formula; space group; system; method; remark; result
amorphous SiOₓ with x = 1.75 (modelled as Si40O70); -; one Ar atom, at one cell's bottleneck, in a ring of 7 Si and 6 O atoms, centred 2.44 Å from the nearest atom of the undisturbed glass, closest contact Ar to O 2.71 Å; transition-state theory on r2SCAN+rVV10; "not checked against measurements; the glass is a bond-switching model; uncertain by an order of magnitude or more; a real film may be far more permeable"; "log₁₀[P/(mol m⁻¹ s⁻¹ Pa⁻¹)] (that cell, dilute gas, 200 °C) -21.1; log₁₀[P/(mol m⁻¹ s⁻¹ Pa⁻¹)] (that cell, dilute gas, 400 °C) -19.0; log₁₀[P/(mol m⁻¹ s⁻¹ Pa⁻¹)] (that cell, dilute gas, 900 °C) -16.9"
contact between (111)-oriented fcc Au and (0001)-oriented hcp Ru; -; bottom-to-top order, 13:16 surface-cell match, maximum strain 1.4%, 14° twist between close-packed rows of successive crystals; PBEsol; "the same calculation in r2SCAN missed its lab check; an idealized interface"; W_adh, Ru on Au 2.96 J m-2
amorphous In-Ga-Zn-O (In:Ga:Zn = 5:1:3); -; "Zn atom (bonded to 4 O; to 5 O without the defect; 2.56 Å from the defect) at an O vacancy (charge 0; the missing O was bonded to 2 In and 2 Zn; nearest metals In at 1.4 Å, Zn at 1.8 Å, Zn at 2.6 Å, In at 2.6 Å and Zn at 3.1 Å)"; r2SCAN; "not checked against measurements; a learned potential made the glass; with the core hole its sign may differ"; "initial-state Zn 1s core-level shift (CLS) from the mean Zn binding energy in the defect-free film 0.28 eV; initial-state ΔBE(Zn 1s) vs. the same atom without the defect 0.57 eV"
α-cristobalite SiO2(101) with 4.9 single silanols per nm²; -; "etch step (*O)2HfF2 + HCl(g) → (*O)HfClF2···*OH (HCl adding across the Hf-O back bond; once the site has reacted with 1 HF; Hf in place of the reacting Si atom; the site also has a dative bond to *OH), 1.63 nm² cell"; r2SCAN+rVV10; charges from the smooth valence density; "q_Bader(reacting Hf) at the TS 2.71 e; q_Bader(reacting O) at the TS -1.45 e; q_Bader(reacting Cl) at the TS -0.52 e; q_Bader(reacting H) at the TS 0.48 e"
amorphous In-Ga-Zn-O (In:Ga:Zn = 1:3:2); -; Ga atom (bonded to 4 O at 1.80 to 1.86 Å) (the higher in coupling of 2 such), quenched, defect-free, sample ID 4; HSE06 on r2SCAN geometries; "such values missed their lab check; a learned potential made the glass"; ⁷¹Ga C_Q 20.4 MHz
gas-phase dissociative ionization e⁻ + GeMe2(NH2) → GeMe2⁺ + NH2 + 2 e⁻; -; -; B2GP-PLYP-D3(BJ)//ωB97X-D3(BJ); not checked against measurements; thermodynamic threshold (T = 0 K) 10.35 eV
H/Si(111) at a coverage of one H on every top-layer Si atom; -; etch step (*Si)GeH2(OH) + HCl(g) → *SiH + GeH2Cl(OH)(g) (HCl breaking the last Ge-Si back bond), simulation box with 1.15 nm² in-plane area; r2SCAN+rVV10; -; newly formed Si–H bond distance in the product state 1.49 Å
a free-standing (111) film of 5 cation layers cut from monoclinic (P21/c) Hf0.5Zr0.5O2; -; Hf and Zr in alternate planes, 2×1 cell, bare; r2SCAN+rVV10; not checked against measurements; "mean Bader charge of the cations in cation layer 1, counted inward from the surface and averaged over the two faces 2.62 e; mean Bader charge of the cations in cation layer 2, counted inward from the surface and averaged over the two faces 2.66 e; mean Bader charge of the cations in cation layer 3, counted inward from the surface and averaged over the two faces 2.66 e"
low-density non-crystalline InGaZnO4 (mass density 4.75 g/cm³); -; "O atom (of a hydroxyl; neighbours Zn at 1.90 Å (which has 4 O), In at 2.15 Å (5 O); H at 0.989 Å; 0.99 Å from the defect) at interstitial H (charge -1; as a hydroxyl; nearest metals Zn at 2.6 Å, In at 2.8 Å, In at 2.8 Å, Zn at 2.9 Å and Zn at 3.1 Å)"; LAK ΔSCF on r2SCAN geometries; "a learned potential made the glass; it may ionize in a larger cell; metals trap two of the electrons, and in HSE06 such forms are almost never as stable as charge +1; without the cell's charged background, about 0.2 eV higher per unit of positive charge"; core-electron binding energy shift ΔCEBE of O 1s from the O mean in the defect-free film 0.16 eV
an extra Ba atom in organosilicate glass (SiCOH) with two methyl groups to three Si; -; charge +2, mean over cells' lowest sites; r2SCAN; "this method missed its lab check; the glass is a bond-switching model"; shortest interatomic distance from Ba 2.73 Å
substitutional fluorine impurity (F_O) in amorphous In-Ga-Zn-O of composition In:Ga:Zn = 3:1:1; -; O site, first-shell In at 2.10, 2.18, 2.23 and 2.40 Å in the undefected cell; HSE06 (relaxed in HSE06); "a learned potential made the glass; not checked against measurements; one site in one model"; (+/-) thermodynamic transition level below the conduction band edge -1.21 eV
SiI2(CH3)2/Cu(111); -; -; optB88-vdW//rev-vdW-DF2; the same calculation in rev-vdW-DF2 missed its lab check; "adsorbate binding energy (negative = attractive) -0.85 eV; E_form using CH4, SiH4, HI and H2 gases as references -2.03 eV"
aqueous-phase complex formation equilibrium [Al(H2O)6]³⁺ + CH3O3S⁻ ⇄ [Al(CH3O3S)(H2O)5]²⁺ + H2O; -; ligand, in any protonation state: methanesulfonate; ωB97M-V/C-PCM//B3LYP-D4 with no outer waters; the same calculation in ωB97M-V/SMD missed its lab check; lg K for complex formation at 25 °C 10.9
beta-Ga2O3; C2/m; substitutional La on the Ga site, neutral defects on octahedrally coordinated Ga sites at 1×10²⁰ cm⁻³; HSE06 (partly with r2SCAN force constants) + T-matrix and Boltzmann transport; "the same calculation in r2SCAN missed its lab check; the longest shear waves are probably too slow"; average rate of phonon scattering by defects at 1 THz 1.8 ns⁻¹
reaction Ru(EtCp)2(g) + 2 CH3OH(g) + 15 O2(g) → Ru(s) + 16 CO2(g) + 13 H2(g); -; -; optB88-vdW//rev-vdW-DF2; this method missed its lab check, putting depositions too far uphill; "ΔE_elec of reaction -58.01 eV; thermodynamic driving force as ΔG of reaction at 200 °C, each gas at 1 bar -65.80 eV; thermodynamic driving force as ΔG of reaction at 300 °C, each gas at 1 bar -67.01 eV; thermodynamic driving force as ΔG of reaction at 400 °C, each gas at 1 bar -68.27 eV"
SiH2Cl_ads → SiH2_ads + Cl_ads on silicon-terminated tetragonal WSi2(112); -; -; optB88-vdW//rev-vdW-DF2; not checked against measurements; reaction energy with each species adsorbed separately -0.44 eV
reaction H2* → 2 H* on Mo(110) precovered with 2.3 PhEt per nm²; -; 1.75 nm² cell, PhEt: ethylbenzene; rev-vdW-DF2; "this method missed its lab check on clean surfaces' barriers; it may split as it lands"; activation energy from the adsorbed reactant 0.08 eV
GaN:Mg (P6₃mc) with [Mg] = 9.2×10²⁰ cm⁻³ (2.08% of Ga sites); -; periodic dopants in charge state q = 0, undoped lattice parameters from r2SCAN, w/o SOC; r2SCAN; not checked against measurements; calculated band gap Eg of the undoped host 2.326 eV
amorphous Ga-Zn oxide (Ga:Zn = 5:1); -; "Ga atom (neighbours O at 1.80, 1.85 and 1.87 Å; nearest metal Ga at 2.74 Å; 1.58 Å from the defect) at an O vacancy (charge +1; the missing O was bonded to 3 Ga and 1 Zn; nearest metals Ga at 1.6 Å, Ga at 1.9 Å, Zn at 2.6 Å, Ga at 2.8 Å and Ga at 3.6 Å)"; r2SCAN; "a learned potential made the glass; this form is never the stable one in HSE06"; "s-like net spin within the atom's PAW radius 0.036 electrons; α minus β p-electron population in the atom's PAW sphere 0.071 electrons; d-projected spin population within the atomic PAW sphere 0.023 electrons"
TiN; Fm-3m; in shear on (110) along [1-10], other stresses relaxed; PBEsol; "not checked against measurements; in r2SCAN an instability sets in before the peak"; critical engineering shear strain at the stress peak 21 %
gaseous NiCl2(py); -; name: dichloro(pyridine)nickel; B2GP-PLYP-D3(BJ)//ωB97X-D3(BJ); "not checked against measurements; an electronic state is unsure"; first vertical ionization energy 10.10 eV
4H-SiC; -; substitutional Ca on the Si site, Si(k) site, total magnetization 1 μ_B (q = -1) and 0 μ_B (q = -2); HISS; such values missed their lab check; "relaxation energy in charge state -1, from the equilibrium geometry of charge state -2 0.51 eV; mean number of phonons emitted (Huang–Rhys factor) on relaxing in charge state -1 from the charge -2 geometry 8.9; energy of the effective phonon mode at charge -1, 1D configuration coordinate for the -1/-2 transition 51 meV; relaxation energy in charge state -2, from the equilibrium geometry of charge state -1 0.53 eV; mean number of phonons emitted (Huang–Rhys factor) on relaxing in charge state -2 from the charge -1 geometry 9.0; energy of the effective phonon mode at charge -2, 1D configuration coordinate for the -1/-2 transition 53 meV"
a-Si3N4 with 4.3 NH2/nm² and 4.3 NH/nm²; -; "tricarbonyl(cycloheptatriene)molybdenum adsorbed on a full inhibitor layer of acetylacetone (enol) (bound by Hacac + NH2* → C5H7O2* + NH3; 3.4 per nm²), in-plane cell area 1.16 nm², pressure of the gas 10 Pa"; transition-state theory on r2SCAN+rVV10; "not checked against measurements; one patch of a glass that a learned potential made; the slab has a lower form; with estimated vibrations"; base-10 logarithm of the equilibrium fractional coverage of the intact adsorbate at 250 °C, without reactions -8.6
Ge(110) with H termination away from the reaction site; -; reaction Si2H6(g) → SiH3* + SiH3* (dissociative adsorption) at two bonded surface atoms (bare Ge and bare Ge), slab model with a 1.36 nm² lateral cell; HSE06-D3(BJ)//r2SCAN+rVV10; not checked against measurements; "ΔE_ads before reaction (negative if bound) -0.58 eV; ΔE_rxn from the separated reactants to the product -2.22 eV"